Calculated properties

Task: estimate the r2SCAN+U+rVV10 result for rhombohedral Mn₃PdO₈ (R3̄m, #166).
Answer: conduction-band density-of-states effective mass 2.9 m0, effective density of states in the conduction band at 300 K 1.2e+20 cm⁻³, separation between the lowest conduction band and the next one of the same spin 0.07 eV, ΔE from CBM to opposite-spin CBM 0.00 eV, effective mass of a hole (m*_h) 3.9 m0 and m_h* (DOS) 8.1 m0

Q: What does r2SCAN give for tetragonal CaSn₂S₃ (I4/mmm, #139)?
A: The conduction-band density-of-states effective mass is 1.1 m0, the effective density of states in the conduction band at 300 K is 3e+19 cm⁻³, the energy distance from the lowest conduction band to the next is 0.26 eV, the effective mass of a hole (m*_h) is 0.11 m0, the m_h* (DOS) is 0.40 m0 and the N_v at 300 K is 6.4e+18 cm⁻³.